formula	symmetry	system	expt.	theory	remark	result
tetragonal BaFe2As2	I4/mmm	-	a = 3.96, c = 12.99 Å (tetragonal, 298 K)	PBE	-	density 6.564 g/cm³; mean distance to the nearest neighbour 2.564 Å; lattice constant a 3.986 Å; mean distance from the Fe site to its 8 nearest neighbours 2.585 Å
B2 AuLu	#221	(001) plane strained biaxially by +1%	-	WC	-	density of states within about 0.2 eV of the Fermi level 0.480 states/eV per atom; mean Fermi velocity 7.182 10⁵ m/s; mean in-plane stress, positive in tension 0.458 GPa
In3NbNi12	#123	-	-	PBE	-	volume 13 Å³/atom
Ir3ReRu4	#156	(11-20) plane strained biaxially by -2%	-	PBEsol	-	volume 13 Å³/atom
ζ′-Ag2Ga	-	(0001) plane strained biaxially by +0.5%	-	PBE	doubtful	density of states within about 0.2 eV of the Fermi level 0.297 states/eV per atom
ordered SnS0.5Se0.5	-	2D sheet	-	PBEsol	-	lattice constant a 4.133 Å; lattice constant b 4.208 Å; mean distance to the nearest neighbour 2.626 Å; height between the outermost atoms 2.748 Å
Pt6GaAs	P4/mmm	-	-	PET-OMAD-S (machine-learned potential)	-	bulk modulus 218 GPa
C4HfSi3	#156	-	-	LDA	-	energy of formation -0.1 eV/atom
beta-Ge3N4	P63/m	+3% uniaxial strain along [0001]	-	PBEsol	-	volume 13 Å³/atom
ordered Sn0.2Si0.8	#8	(001) plane strained biaxially by +1.2%	-	PBEsol	-	lattice constant a 6.993 Å; lattice constant b 4.047 Å; lattice constant c 16.46 Å; density 3.328 g/cm³; mean distance to the nearest neighbour 2.401 Å; shortest distance from Sn to its first shell of neighbours 2.526 Å
S6Sn2Zr	#12	(001) plane strained biaxially by -1.5%	-	HSE06@PBE	-	theoretical band gap 1.7 eV
Al2Ge3Li2O12Si	#1	under uniaxial strain of +0.8% in the [100] direction	-	PBE	doubtful	hole mass (harmonic mean over directions) 2.574 m_e
In2Ga3As5	I-4m2	-	-	PBEsol	-	lattice constant a 4.119 Å; lattice constant c 29.23 Å; density 5.447 g/cm³; mean distance to the nearest neighbour 2.499 Å; shortest distance from Ga to its first shell of neighbours 2.470 Å; longest distance from Ga to its first shell of neighbours 2.478 Å
BiSbTe3	Cc	-	-	WC	-	theoretical smallest direct gap 0.426 eV
ordered Hg0.25Zn0.75S	#156	(0001) plane strained biaxially by -0.75%	-	PBE	-	strain normal to the (0001) plane 0.474 %
zircon-type hafnium silicate	-	-	-	PBE	doubtful	mean electron mass 3.28 m_e
ordered Sn0.5Ge0.5O2	#65	+0.75% [100]/[001] shear strain	-	PBEsol	-	lowest optical phonon at the zone centre (negative if imaginary) 114.4 cm⁻¹
TaNb3Co12	Pmm2	-	-	SevenNet-0 (machine-learned potential)	-	shear modulus (Hill average) 37.40 GPa; Young's modulus (Hill average) 105.6 GPa; Poisson's ratio (Hill average) 0.412; longitudinal speed of sound in a polycrystal 4.995 km/s; transverse speed of sound in a polycrystal 1.931 km/s; elastic Debye temperature 284.1 K
ordered Sn0.25Si0.75C	#156	-	-	GFN1-xTB (tight binding)	-	shear modulus (Hill average) 118.8 GPa; Young's modulus (Hill average) 297.1 GPa; elastic constant C11 394.9 GPa; elastic constant C12 128.7 GPa; elastic constant C13 80.73 GPa
Ge3HfO8	#12	-	-	PBEsol	-	theoretical band gap 1.8 eV
AlBi2O6Ru	#123	-	-	r2SCAN	doubtful	net moment 0.1 μB/atom
C3GeSi4	#38	under uniaxial strain of +2% in the [001] direction	-	PBEsol	-	volume 13 Å³/atom
Ga3P2N	Cc	+2% uniaxial strain along [100]	-	PBE	-	theoretical band gap 1.0 eV
Zn2GaAl3O8	R-3m	-	-	LDA	-	theoretical band gap 3.6 eV
KLaSn2O6	P4/mmm	-	-	PBE	-	shear modulus (Hill average) 82.31 GPa; Young's modulus (Hill average) 206.8 GPa; elastic constant C11 262.3 GPa; elastic constant C12 70.99 GPa; elastic constant C13 83.40 GPa
HfO8SiZr2	#65	-	-	AM05	-	mean electron mass 0.77 m_e
FeGeNa2O4	#31	-	-	PBE+U	-	energy of formation -2.0 eV/atom
Ag5AlY2	#166	-	-	PET-OMat-S (machine-learned potential)	-	shear modulus (Hill average) 7.35 GPa; Young's modulus (Hill average) 21.35 GPa; elastic constant C11 93.31 GPa; elastic constant C12 67.60 GPa; elastic constant C13 64.47 GPa; elastic constant C33 103.8 GPa
C4PbSi4Sn	#160	-	-	rev-vdW-DF2	-	volume 14 Å³/atom
Hg3InNa8Pb4	#187	(0001) plane strained biaxially by +1.5%	-	PBE	-	density of states within about 0.4 eV of the Fermi level 0.316 states/eV per atom; energy relative to the unstrained cell 2.614 meV/atom; mean in-plane stress, positive in tension 0.854 GPa
F6FeLiRb2	#164	-	-	AM05	-	theoretical band gap 1.3 eV
W2N	I41/amd	on the lattice of Ti2N	-	PBEsol	-	density of states within about 0.2 eV of the Fermi level 0.721 states/eV per atom